With DFT (PBEsol), we obtain for In<sub>4</sub>P<sub>4</sub>SZn (R3m, no. 160) an atomic volume of 24.3 Å^3/atom.
Calculations on Se substituting for Te in Ag<sub>2</sub>SSnTe<sub>2</sub> (Cm, no. 8) (substituted fraction x = 1/12) with PET-OMAD-S (machine-learned potential) yield an energy of substitution of -0.26 eV.
Calculations on NbPtS<sub>8</sub>Sn<sub>2</sub> (P2/m, no. 10) with r2SCAN+D3(BJ) yield an E<sub>f</sub> of -0.67 eV atom⁻¹.
Calculations on a neutral vacancy on the vanadium sublattice (site 1 of 2) in RhSi<sub>2</sub>V<sub>5</sub> (P-4m2, no. 115) (simulation box of 32 atoms) with DFT (LDA) yield an electronic density of states near the Fermi level (within about 0.4 eV) of 0.796 states/eV per atom.
Calculations on S<sub>2</sub>Sc<sub>5</sub> (C2/c, no. 15) with DFT (PBEsol) yield an electronic density of states near the Fermi level (within about 0.4 eV) of 1.022 states/eV per atom.
Calculations on Al<sub>8</sub>RhY<sub>2</sub> (P4/mmm, no. 123) with PBEsol+DMFT yield a largest long-lived d-shell local moment in the paramagnetic state of 0.018 Bohr magnetons and a maximum instantaneous local moment of a d shell of 1.095 Bohr magnetons.
With hybrid DFT (HSE06), we obtain for Mn substituting for Sn in cubic tin telluride (substituted fraction x = 1/16) a M<sub>tot</sub> per cell of 5 Bohr magnetons and a maximum atom-resolved spin moment of 4.504 Bohr magnetons.
Calculations on Sb substituting for S (next to 3 Mo) in MoS<sub>4</sub>Ta (P-6m2, no. 187) (substituted fraction x = 1/16) with DFT (LDA) yield an electronic density of states near the Fermi level (within about 0.4 eV) of 0.524 states/eV per atom.
With DFT (PBEsol), we obtain for a film with its surfaces parallel to the (110) planes of GaV<sub>2</sub> (thickness ~11 Å, Ge replacing the outermost Ga atoms) a net magnetization of 0.18 Bohr magnetons per atom.
Calculations on Cu<sub>4</sub>Hf<sub>2</sub>Si<sub>4</sub>Ti (Immm, no. 71) with PET-OMAD-S (machine-learned potential) yield an incompressibility of 143 GPa.
Calculations on CrHfMn<sub>3</sub>Zr (R3m, no. 160) with DFT (LDA) yield an electronic density of states near the Fermi level (within about 0.4 eV) of 1.199 states/eV per atom, a spin polarization near the Fermi level of 11.16 % and a maximum atom-resolved spin moment of 0.595 Bohr magnetons.
Calculations on a neutral Sb vacancy (site 2 of 2) in In2Al5As5Sb2 (Cm) (42-atom cell) with TM yield a maximum atom-resolved spin moment of 0.071 Bohr magnetons.
With HISS+SOC, we obtain for a (001) slab of gallium niobate (GaNbO<sub>4</sub>) (P2/c, no. 13) (slab thickness = 9.9 Å) an ionization potential of 8.68 eV.
With HSEsol, we obtain for a neutral vacancy on the Mo sublattice (site 2 of 2) in Mo<sub>2</sub>O<sub>4</sub>Zn (P-1, no. 2) (simulation box of 42 atoms) an electronic density of states near the Fermi level (within about 0.4 eV) of 0.126 states/eV per atom.
With PET-MAD-S 1.6 (machine-learned potential), we obtain for I<sub>5</sub>LiNa<sub>4</sub> (Immm, no. 71) a VRH shear modulus G of 11.38 GPa, a polycrystalline Young's modulus (Hill) of 28.37 GPa, a ν<sub>H</sub> of 0.247, a polycrystalline longitudinal elastic wave velocity v<sub>l</sub> of 2.977 km s⁻¹, a polycrystalline transverse sound velocity of 1.726 km s⁻¹ and a Debye temperature from elastic constants of 179.8 K.
Calculations on a (100) slab of GeNi<sub>3</sub> (I4/mmm, no. 139) (slab thickness = 5.4 Å) with DFT (r2SCAN) yield an electronic density of states near the Fermi level (within about 0.2 eV) of 1.135 states/eV per atom.